| Crystal | Symmetry | Case | Functional | Remark | Result |
|---|---|---|---|---|---|
| PtTe | - | (101)-oriented slab, ca. 14 Å thick, outermost tellurium exchanged for sulfur | DFT-PBEsol | - | average nearest-neighbor distance 2.469 Å; thickness d from the bottommost to the topmost atom 10.46 Å; substituent–host NN distance in the slab 2.257 Å |
| trigonal CaGeSeO6 | P312, No. 149 | - | DFT-r2SCAN | doubtful | orientationally averaged effective hole mass (harmonic average) 5.796 m0 |
| A15 Nb3Al | Pm-3n | Pb substituting for Nb, 1 in 24 | DFT-PBEsol | - | substitution energy 0.6 eV |
| Li3TiCo8Si4 | Pm-3m | - | DFT-PBEsol | - | mixing energy relative to TiCo2Si and LiCo2Si in the Fm-3m structure -36.61 meV/atom |
| Mg5Zn3O8 | I4/mmm | Cu substituting for Mg (site 2 of 2), 1 in 10 | DFT-HSE06 | doubtful | theoretical largest Eg near the Fermi energy 3.063 eV |
| Fe3SnGe | - | (10-11) film, about 8 Å thick (on the ordered crystal's own axes), with Ru for the outermost Fe | DFT-PBEsol | - | WF 4.6 eV |
| tetragonal CsRbH2Cl4 | I422, No. 97 | (100) face, film thickness 3.6 Å | DFT-r2SCAN | - | surface energy 0.2 J m⁻² |
| orthorhombic trinickel boride (Ni3B) | Cmcm, No. 63 | zinc substitutional on nickel (14-fold site), sublattice concentration 1/18 | DFT-r2SCAN | - | lattice parameter along the a axis 2.795 Å; lattice constant b 8.049 Å; c 6.584 Å; average of the 2 shortest interatomic distances from the doping site 2.272 Å; ΔV_atom/V_atom 1.248 % |
| cubic BaBi3 | Pm-3m, No. 221 | (311) face, film thickness 7.6 Å | DFT-r2SCAN | - | surface energy 0.3 J m⁻² |
| VIrCuGa | - | (110)-oriented slab, ca. 10 Å thick, outermost copper exchanged for manganese | DFT-PBEsol | doubtful | magnetic moment per atom 0.1 μB per atom |
| NaCl-type gallium nitride | - | chlorine substitutional on nitrogen, sublattice concentration 1/27 | DFT-HSE06 | doubtful: it includes the strain energy of another functional's geometry | substitution energy 3.8 eV |
| orthorhombic PbSn2Te3 | Immm, No. 71 | - | DFT-HSE06 | - | theoretical Eg^dir 0.467 eV |
| MnGaAl | P42/mmc | neutral Ga vacancy, 24-atom cell | mBEEF | - | DOS within ~0.4 eV of EF 0.493 states/eV per atom; spin polarization near EF -28.94 %; net spin magnetisation per cell 18.4 Bohr magnetons; largest atomic spin magnetic moment 2.865 Bohr magnetons |
| cubic Cs2PoAt6 | Fm-3m, No. 225 | (111) face, film thickness 20.7 Å | DFT-r2SCAN | - | E_vac − E_CBM 4.3 eV |
| MgLaY | - | (100)-oriented slab, thickness t ≈ 8 Å | MS1 | - | WF 2.9 eV |
| tetragonal La4YSe5 | I4/m, No. 87 | (001) face, film thickness 11.9 Å | DFT-HSE06 | - | WF 2.3 eV |
| BaYB12 | P4/mmm | Ga substituting for B (site 1 of 3), 1 in 24 | HSE12s+SOC | - | DOS within ~0.4 eV of EF 0.067 states/eV per atom |
| ScTi3 | - | (001)-oriented slab, thickness ≈ 9 Å, indexed as {0001} in the underlying hexagonal cell, La substituted for the outermost Sc | v2-sregTM | - | WF 3.3 eV |
| orthorhombic YScInN3 | Imm2, No. 44 | neutral indium vacancy, supercell of 30 atoms | DFT-PBEsol | - | mean outward displacement of first-shell atoms from the defect site 0.138 Å; maximum atomic displacement in the host lattice 0.153 Å |
| SiSTe | P-1 | Sb substituting for Si, 1 in 12 | vdW-DF-cx | doubtful: it includes the strain energy of another functional's geometry | substitution energy 1.3 eV |
| tetragonal CoPtZn2 | P4/mmm, No. 123 | neutral platinum vacancy, relative to the pure elements, supercell of 32 atoms | r2SCAN+rVV10 | - | E_f 2.0 eV |
| CaZr4Zn5 | P4/mmm | - | PET-OMat-S (machine-learned potential) | - | atomic volume 20 Å^3/atom |
| trigonal InSiS3 | P-31m, No. 162 | two-dimensional crystal, 2L | r2SCAN+D3(BJ) | - | ionization potential 6.5 eV |
| monoclinic Bi3AsS3 | P21/m, No. 11 | (010) face, film thickness 10.3 Å | HISS | - | ionization potential 5.0 eV |